Relaxed structures from a DFT study of Cd on Zn's site at the Te core of the 30° Shockley partial in ZnTe (F-43m)

They can include metastable forms and reference structures, such as a clean host or a free molecule. Learned potentials proposed many of the starting structures, and made any amorphous part.

The defect in the dipole's cell (CdTe288Zn287, charge +1, net moment 1 μB), relaxed in r2SCAN:
576
Lattice="23.1802 -21.2111 1.0321 21.8721 21.2111 -1.1864 0 0 17.2967" pbc="T T T"
Zn 14.389 10.997 -0.457
Zn 29.389 11.065 -0.524
Te 29.386 13.69 -0.482
Te 16.921 6.58 -0.393
Zn 19.42 7.47 -0.353
Zn 26.926 7.528 -0.411
Te 19.408 10.123 -0.384
Te 26.906 10.162 -0.43
Zn 21.905 11.017 -0.378
Te 14.416 13.663 -0.448
Te 21.921 13.666 -0.354
Zn 16.93 14.533 -0.369
Zn 24.419 14.567 -0.382
Zn 24.519 3.982 -0.265
Te 24.452 6.622 -0.349
Te 24.462 17.212 -0.309
Zn 19.504 18.09 -0.267
Te 27.246 -0.45 -0.052
Zn 22.25 0.44 -0.072
Zn 29.675 0.509 -0.069
Zn 14.807 0.401 0.026
Te 24.945 -3.974 0.124
Zn 19.914 -3.1 0.116
Te 17.441 -3.996 0.186
Zn 27.436 -3.101 0.152
Te 32.583 -3.91 0.278
Te 15.019 -7.536 0.36
Zn 32.565 -6.604 0.371
Zn 12.509 -3.236 0.462
Zn 10.012 -6.66 0.604
Zn 35.123 -3.139 0.647
Te 10.005 -4.037 0.687
Te 40.166 -4.019 0.74
Zn 5.091 -3.091 0.822
Te 12.564 -0.667 0.789
Te 35.362 -0.45 0.942
Te 42.818 -0.463 0.898
Te 5.198 -0.437 0.946
Zn 2.736 0.463 1.024
Cd 10.059 0.521 0.967
Zn 40.358 0.45 0.954
Te 40.55 3.092 1.177
Zn 5.493 3.989 1.276
Zn 35.69 4.098 1.329
Te 10.577 3.236 1.422
Te 35.676 6.706 1.405
Zn 33.171 0.734 1.541
Zn 8.084 7.502 1.469
Te 33.181 3.291 1.596
Zn 30.652 7.581 1.611
Te 30.647 10.198 1.623
Zn 13.176 3.893 1.696
Te 13.138 6.57 1.658
Te 28.191 6.65 1.747
Te 15.645 10.116 1.716
Zn 25.649 11.037 1.74
Zn 28.144 14.569 1.698
Zn 28.227 4.021 1.822
Te 20.698 6.607 1.818
Zn 15.645 7.453 1.754
Zn 23.185 7.498 1.81
Te 23.16 10.141 1.783
Zn 18.15 10.997 1.774
Te 18.173 13.654 1.794
Te 25.652 13.676 1.77
Zn 20.677 14.546 1.814
Te 18.291 3.064 1.873
Te 25.784 3.089 1.906
Zn 20.77 3.962 1.901
Te 20.729 17.197 1.886
Zn 23.234 18.107 1.867
Te 23.515 -0.451 2.11
Te 30.972 -0.437 2.121
Zn 18.581 0.429 2.121
Zn 25.974 0.452 2.089
Te 16.148 -0.486 2.183
Te 26.144 -18.1 2.275
Zn 21.183 -17.21 2.307
Te 21.184 -3.98 2.287
Te 28.736 -3.963 2.341
Zn 23.665 -3.096 2.27
Te 21.25 -14.566 2.388
Te 28.744 -14.566 2.393
Zn 23.755 -13.677 2.368
Te 23.775 -11.027 2.396
Zn 26.279 -10.151 2.412
Zn 18.787 -10.146 2.437
Te 18.758 -7.509 2.422
Te 26.271 -7.495 2.382
Zn 21.246 -6.624 2.369
Zn 28.774 -6.63 2.432
Zn 16.197 -3.129 2.362
Zn 31.243 -3.115 2.389
Zn 16.31 -13.655 2.477
Te 16.293 -11.031 2.516
Te 31.292 -11.04 2.497
Zn 33.805 -10.184 2.605
Te 33.823 -7.503 2.557
Zn 13.792 -6.75 2.57
Te 13.78 -4.149 2.567
Zn 11.278 -10.164 2.683
Te 11.274 -7.548 2.733
Zn 36.343 -6.671 2.741
Te 36.394 -3.998 2.812
Zn 8.789 -3.136 2.896
Zn 38.931 -3.132 2.907
Te 6.291 -4.011 2.963
Te 39.091 -0.468 3.101
Zn 36.664 0.505 3.128
Zn 44.068 0.453 3.072
Te 8.772 -0.512 3.197
Te 1.477 -0.448 3.171
Zn 6.371 0.459 3.169
Te 6.737 3.098 3.438
Zn 39.353 4.012 3.354
Te 36.847 3.124 3.464
Zn 9.289 3.959 3.613
Zn 34.426 7.572 3.591
Te 9.33 6.622 3.653
Zn 31.885 4.129 3.779
Te 31.922 6.731 3.758
Zn 11.863 7.443 3.804
Te 11.877 10.123 3.753
Zn 29.387 11.062 3.8
Te 29.387 13.685 3.841
Te 14.491 3.013 3.907
Te 16.924 6.582 3.929
Zn 26.926 7.526 3.913
Te 19.406 10.123 3.94
Te 26.904 10.159 3.894
Zn 14.386 10.992 3.869
Zn 21.903 11.015 3.947
Te 14.414 13.66 3.878
Zn 24.412 14.561 3.943
Te 29.489 3.125 3.991
Zn 16.982 3.925 4.006
Te 24.452 6.622 3.974
Zn 19.421 7.471 3.972
Te 21.916 13.662 3.971
Zn 16.927 14.531 3.956
Te 24.448 17.204 4.014
Te 22.053 3.081 4.08
Zn 24.519 3.983 4.058
Zn 19.502 18.089 4.059
Te 12.441 -0.649 4.343
Te 19.818 -0.46 4.298
Te 27.245 -0.448 4.274
Zn 14.83 0.385 4.302
Zn 22.271 0.444 4.266
Zn 29.674 0.508 4.256
Zn 24.914 -17.209 4.448
Te 24.943 -3.972 4.449
Zn 19.929 -3.103 4.448
Te 22.399 -18.11 4.46
Te 24.992 -14.559 4.526
Te 22.505 -7.5 4.536
Zn 24.999 -6.625 4.534
Te 17.462 -4.004 4.524
Zn 27.434 -3.099 4.477
Te 17.521 -14.565 4.626
Zn 20.02 -13.674 4.56
Zn 27.508 -13.687 4.561
Te 20.027 -11.032 4.594
Te 27.534 -11.027 4.58
Zn 22.524 -10.147 4.558
Te 30.055 -7.49 4.611
Zn 17.508 -6.64 4.594
Te 32.582 -3.913 4.602
Zn 15.051 -10.191 4.707
Zn 30.047 -10.164 4.656
Te 15.041 -7.574 4.726
Zn 32.563 -6.608 4.696
Zn 12.51 -3.224 4.713
Te 12.54 -11.022 4.828
Zn 10.02 -6.679 4.919
Te 10.021 -4.068 5
Zn 35.122 -3.141 4.972
Te 40.164 -4.021 5.065
Zn 5.075 -3.102 5.147
Te 42.816 -0.463 5.225
Te 5.125 -0.455 5.291
Te 35.361 -0.451 5.266
Zn 40.357 0.449 5.28
Zn 10.165 0.333 5.356
Zn 2.692 0.469 5.362
Te 40.547 3.093 5.502
Zn 5.51 3.978 5.616
Te 10.595 2.982 5.731
Zn 35.69 4.096 5.655
Te 35.677 6.704 5.731
Zn 8.098 7.47 5.829
Zn 33.171 0.733 5.866
Te 33.181 3.29 5.922
Zn 30.653 7.586 5.936
Te 30.65 10.203 5.947
Zn 13.148 3.829 6.022
Te 13.127 6.523 5.98
Te 15.639 10.1 6.039
Zn 28.146 14.577 6.019
Zn 28.227 4.024 6.147
Te 20.7 6.606 6.142
Te 28.192 6.653 6.071
Zn 15.629 7.431 6.076
Zn 23.186 7.498 6.134
Te 23.162 10.141 6.107
Zn 18.143 10.99 6.098
Zn 25.65 11.038 6.064
Te 18.17 13.649 6.118
Te 25.655 13.675 6.092
Zn 20.674 14.542 6.139
Te 18.29 3.068 6.196
Te 25.784 3.091 6.231
Zn 20.77 3.96 6.224
Te 20.726 17.194 6.212
Zn 23.232 18.103 6.193
Te 23.523 -0.45 6.447
Te 30.971 -0.437 6.446
Zn 18.528 0.429 6.425
Zn 25.98 0.456 6.419
Te 16.082 -0.477 6.487
Te 26.146 -18.099 6.604
Zn 21.179 -17.209 6.632
Te 21.19 -3.98 6.622
Zn 23.67 -3.096 6.599
Te 21.247 -14.565 6.713
Te 28.748 -14.575 6.726
Zn 23.751 -13.676 6.691
Te 23.772 -11.026 6.72
Zn 26.275 -10.149 6.734
Te 26.269 -7.493 6.705
Zn 21.249 -6.623 6.699
Te 28.734 -3.961 6.664
Zn 16.183 -3.117 6.67
Zn 31.243 -3.115 6.713
Zn 16.312 -13.664 6.81
Te 31.296 -11.064 6.833
Zn 18.789 -10.145 6.766
Te 18.763 -7.508 6.757
Zn 28.771 -6.627 6.753
Te 16.3 -11.042 6.86
Zn 33.803 -10.189 6.93
Te 33.821 -7.507 6.881
Zn 13.771 -6.684 6.88
Te 13.745 -4.072 6.867
Zn 11.281 -10.152 7.01
Te 11.272 -7.535 7.064
Zn 36.342 -6.673 7.066
Te 36.393 -4 7.136
Zn 8.779 -3.065 7.152
Zn 38.93 -3.133 7.231
Te 6.298 -4.009 7.278
Te 39.09 -0.469 7.426
Zn 6.501 0.392 7.404
Zn 44.059 0.453 7.406
Te 1.464 -0.452 7.512
Te 8.909 -0.5 7.465
Zn 36.663 0.504 7.453
Zn 39.353 4.009 7.682
Te 6.761 3.057 7.761
Te 36.847 3.124 7.79
Zn 9.348 3.789 7.924
Zn 34.428 7.576 7.915
Te 9.359 6.51 7.979
Zn 31.886 4.132 8.103
Te 31.924 6.735 8.082
Zn 11.857 7.429 8.116
Te 11.875 10.111 8.073
Zn 29.39 11.072 8.123
Te 14.495 3.011 8.24
Zn 26.927 7.53 8.238
Te 26.908 10.164 8.218
Zn 14.383 10.986 8.19
Te 14.412 13.655 8.2
Te 29.393 13.696 8.162
Te 29.49 3.127 8.316
Zn 16.974 3.929 8.327
Te 16.929 6.586 8.251
Te 24.453 6.623 8.299
Zn 19.424 7.474 8.294
Te 19.41 10.127 8.264
Zn 21.907 11.019 8.271
Te 21.922 13.667 8.294
Zn 16.926 14.529 8.28
Zn 24.42 14.568 8.264
Te 24.463 17.211 8.337
Te 22.05 3.082 8.404
Zn 24.517 3.983 8.382
Zn 19.502 18.087 8.385
Te 12.369 -0.572 8.484
Te 19.783 -0.453 8.61
Te 27.247 -0.447 8.603
Zn 14.759 0.35 8.636
Zn 22.245 0.443 8.586
Zn 29.676 0.51 8.583
Te 22.395 -18.11 8.783
Zn 24.91 -17.209 8.768
Te 24.987 -14.558 8.849
Te 17.444 -3.987 8.844
Te 24.945 -3.972 8.777
Zn 19.916 -3.096 8.771
Zn 27.435 -3.098 8.802
Zn 20.021 -13.674 8.886
Zn 27.5 -13.681 8.878
Te 20.028 -11.032 8.923
Te 27.532 -11.022 8.9
Zn 22.525 -10.147 8.884
Te 22.507 -7.5 8.864
Te 30.054 -7.483 8.93
Zn 17.5 -6.625 8.918
Zn 25.001 -6.624 8.859
Te 32.582 -3.913 8.926
Te 17.523 -14.568 8.958
Zn 15.044 -10.159 9.029
Zn 30.043 -10.154 8.97
Te 15.023 -7.535 9.039
Zn 32.564 -6.607 9.018
Zn 12.483 -3.098 9.026
Te 12.542 -11.017 9.152
Zn 10.017 -6.63 9.242
Te 10.005 -4.02 9.299
Zn 35.122 -3.141 9.296
Te 40.163 -4.022 9.389
Zn 5.091 -3.087 9.459
Te 35.362 -0.452 9.591
Te 42.812 -0.466 9.556
Te 5.19 -0.438 9.575
Zn 40.354 0.447 9.607
Zn 2.739 0.463 9.67
Te 40.548 3.089 9.827
Zn 5.507 3.984 9.9
Zn 35.691 4.101 9.98
Te 35.677 6.709 10.056
Zn 8.097 7.478 10.091
Zn 33.174 0.736 10.191
Te 10.689 2.987 10.161
Te 33.182 3.293 10.246
Zn 13.174 3.912 10.335
Te 13.151 6.579 10.305
Zn 30.653 7.589 10.259
Te 30.651 10.207 10.271
Zn 28.155 14.587 10.337
Te 28.192 6.654 10.395
Zn 15.655 7.459 10.397
Te 15.65 10.121 10.363
Te 23.166 10.146 10.431
Zn 18.153 11.002 10.421
Zn 25.654 11.045 10.387
Te 18.176 13.658 10.442
Te 25.663 13.685 10.415
Te 18.287 3.074 10.521
Zn 20.769 3.963 10.549
Zn 28.226 4.024 10.471
Te 20.7 6.61 10.466
Zn 23.187 7.502 10.458
Zn 20.681 14.548 10.462
Te 20.735 17.199 10.536
Zn 23.242 18.108 10.513
Zn 11.163 0.325 10.571
Te 25.782 3.091 10.555
Zn 25.968 0.455 10.742
Te 16.063 -0.468 10.816
Te 23.507 -0.449 10.767
Te 30.975 -0.436 10.771
Zn 18.514 0.435 10.752
Te 26.151 -18.1 10.919
Te 21.18 -3.975 10.943
Zn 23.663 -3.094 10.923
Zn 21.18 -17.211 10.956
Te 21.248 -14.567 11.037
Te 28.748 -14.569 11.034
Zn 23.751 -13.676 11.015
Te 23.774 -11.026 11.044
Te 26.271 -7.493 11.029
Zn 21.245 -6.62 11.022
Te 28.736 -3.959 10.988
Zn 16.178 -3.105 11.002
Zn 31.245 -3.114 11.037
Zn 16.309 -13.649 11.133
Te 31.296 -11.058 11.135
Zn 18.786 -10.139 11.09
Zn 26.276 -10.149 11.057
Te 18.756 -7.501 11.078
Zn 28.772 -6.624 11.074
Te 16.293 -11.023 11.181
Zn 33.805 -10.19 11.247
Te 33.822 -7.507 11.203
Zn 13.762 -6.65 11.202
Te 13.724 -4.028 11.165
Zn 11.281 -10.147 11.33
Te 11.271 -7.527 11.376
Zn 36.343 -6.674 11.389
Te 36.394 -4 11.46
Zn 8.805 -3.093 11.495
Te 6.308 -3.99 11.601
Zn 38.93 -3.134 11.556
Te 8.864 -0.457 11.687
Zn 6.433 0.499 11.725
Zn 44.076 0.453 11.725
Te 39.089 -0.47 11.753
Te 1.488 -0.447 11.823
Zn 36.663 0.505 11.777
Zn 39.354 4.01 12.003
Te 6.766 3.124 12.07
Te 36.848 3.124 12.113
Zn 9.343 3.956 12.209
Zn 34.428 7.584 12.239
Te 9.343 6.618 12.279
Zn 31.886 4.135 12.427
Te 31.924 6.738 12.405
Zn 11.868 7.452 12.442
Te 11.88 10.13 12.4
Zn 29.39 11.072 12.447
Te 26.908 10.165 12.542
Zn 14.39 10.995 12.517
Te 14.417 13.662 12.526
Te 29.391 13.698 12.486
Te 14.51 3.063 12.562
Te 29.49 3.128 12.639
Te 16.934 6.601 12.58
Te 24.452 6.623 12.623
Zn 19.431 7.482 12.621
Zn 26.927 7.531 12.561
Te 19.414 10.133 12.588
Zn 21.911 11.023 12.595
Te 21.926 13.671 12.618
Zn 16.93 14.533 12.605
Zn 24.424 14.571 12.587
Te 22.047 3.082 12.729
Zn 17.003 3.95 12.661
Zn 24.516 3.983 12.707
Te 24.469 17.216 12.661
Zn 19.507 18.09 12.707
Te 12.382 -0.492 12.936
Te 19.767 -0.452 12.939
Te 27.246 -0.447 12.921
Zn 22.234 0.442 12.912
Zn 29.675 0.511 12.904
Zn 14.808 0.448 12.953
Te 22.401 -18.11 13.106
Zn 24.915 -17.209 13.085
Te 24.945 -3.972 13.098
Zn 19.911 -3.094 13.096
Zn 27.435 -3.098 13.125
Te 24.991 -14.559 13.17
Zn 20.022 -13.674 13.209
Zn 27.504 -13.683 13.194
Te 20.03 -11.032 13.242
Te 27.534 -11.023 13.221
Zn 22.527 -10.147 13.207
Te 22.508 -7.5 13.184
Te 30.055 -7.481 13.249
Zn 17.496 -6.623 13.242
Zn 25.002 -6.624 13.182
Te 17.435 -3.985 13.171
Te 32.583 -3.912 13.249
Te 17.524 -14.567 13.276
Zn 30.043 -10.152 13.279
Zn 32.565 -6.606 13.34
Zn 12.457 -3.099 13.306
Zn 15.038 -10.139 13.352
Te 15.01 -7.51 13.362
Te 12.539 -11.008 13.476
Zn 10.023 -6.66 13.557
Te 10.01 -4.038 13.623
Zn 35.123 -3.14 13.619
Te 40.168 -4.019 13.714
Zn 5.097 -3.083 13.78
Te 35.36 -0.451 13.915
Te 42.822 -0.463 13.875
Te 5.201 -0.428 13.896
Zn 10.111 0.433 13.914
Zn 40.361 0.449 13.929
Zn 2.739 0.466 13.992
Te 40.551 3.092 14.149
Zn 5.502 3.994 14.229
Zn 35.691 4.099 14.302
Te 10.562 3.044 14.403
Te 35.677 6.707 14.377
Zn 8.078 7.524 14.414
Zn 33.171 0.735 14.513
Te 33.181 3.293 14.569
Te 13.123 6.539 14.631
Zn 30.654 7.591 14.583
Te 30.652 10.21 14.594
Zn 13.131 3.851 14.656
Te 28.193 6.655 14.719
Zn 15.633 7.437 14.726
Te 15.642 10.105 14.689
Zn 18.146 10.993 14.747
Zn 25.652 11.04 14.712
Te 25.657 13.68 14.741
Zn 28.148 14.573 14.666
Zn 28.227 4.025 14.794
Te 20.7 6.606 14.792
Zn 23.186 7.499 14.783
Te 23.163 10.143 14.755
Te 18.174 13.652 14.767
Zn 20.679 14.546 14.786
Zn 23.242 18.107 14.838
Te 18.288 3.07 14.852
Te 25.783 3.091 14.879
Zn 20.772 3.96 14.878
Te 20.735 17.198 14.859
Te 16.024 -0.469 15.147
Te 23.515 -0.451 15.082
Te 30.972 -0.437 15.093
Zn 18.491 0.43 15.085
Zn 25.974 0.455 15.062
Te 26.15 -18.097 15.242
Zn 23.665 -3.096 15.244
Zn 21.183 -17.211 15.278
Zn 23.755 -13.677 15.338
Zn 21.248 -6.623 15.343
Te 21.184 -3.979 15.261
Te 28.736 -3.962 15.311
Zn 16.167 -3.112 15.329
Te 21.25 -14.567 15.36
Te 28.744 -14.561 15.361
Te 23.776 -11.027 15.367
Zn 26.279 -10.15 15.38
Zn 18.789 -10.143 15.41
Te 18.76 -7.506 15.395
Te 26.272 -7.494 15.352
Zn 28.774 -6.628 15.398
Zn 31.244 -3.115 15.36
Zn 16.311 -13.655 15.45
Te 16.297 -11.03 15.489
Te 31.29 -11.025 15.459
Te 33.824 -7.497 15.528
Zn 13.748 -6.614 15.526
Te 13.688 -3.978 15.496
Zn 33.806 -10.177 15.572
Zn 11.282 -10.14 15.658
Te 11.266 -7.517 15.709
Zn 36.345 -6.668 15.713
Te 36.395 -3.996 15.784
Zn 8.804 -3.173 15.826
Te 6.295 -4.003 15.929
Zn 38.932 -3.131 15.879
Te 8.848 -0.533 15.965
Zn 44.079 0.453 16.047
Te 39.091 -0.467 16.073
Te 1.492 -0.447 16.145
Zn 6.43 0.465 16.079
Zn 36.663 0.505 16.099
Zn 39.355 4.011 16.326
Te 6.742 3.104 16.402
Te 36.848 3.125 16.437
Zn 9.278 3.999 16.511
Te 9.326 6.652 16.59
Zn 34.428 7.576 16.561
Te 31.923 6.734 16.728
Te 11.878 10.133 16.722
Zn 31.885 4.132 16.75
Zn 11.864 7.457 16.765
Te 14.472 3.014 16.883
Te 29.489 3.126 16.962
Zn 16.973 3.923 16.982
Te 22.052 3.08 17.054
Te 19.789 -0.458 17.246
Te 22.402 -18.11 17.43
Zn 24.915 -17.208 17.412
Te 24.991 -14.559 17.496
Zn 20.023 -13.675 17.532
Zn 27.504 -13.68 17.525
Te 27.534 -11.021 17.549
Zn 22.527 -10.149 17.531
Te 22.508 -7.501 17.507
Zn 25.002 -6.626 17.506
Te 17.523 -14.566 17.597
Te 20.03 -11.033 17.565
Zn 30.043 -10.149 17.618
Te 30.055 -7.479 17.579
Zn 17.5 -6.634 17.559
Zn 15.043 -10.161 17.659
Te 12.54 -11.017 17.796
